## CdZn2In2O6 (R3m)
hybrid DFT (HSE06) results
lowest ω$_{opt}$(Γ) (< 0 if imaginary): 46.02 1/cm